[HSE06 on r²SCAN geometries] amorphous InGaZnO4 (cooled at 270 K/ps), In atom (bonded to 6 O; 3.77 Å from the defect) at interstitial H (charge -1; as H on metal; nearest metals Zn at 1.6 Å, Ga at 2.4 Å, Ga at 2.6 Å, Zn at 3.3 Å and Zn at 3.4 Å) (remark: such values missed their lab check, which had only other elements; a learned potential made the glass; usually not the lowest form at this charge; includes a lasting rearrangement of the glass): ¹¹⁵In nuclear quadrupole coupling constant (C_Q) = 180 MHz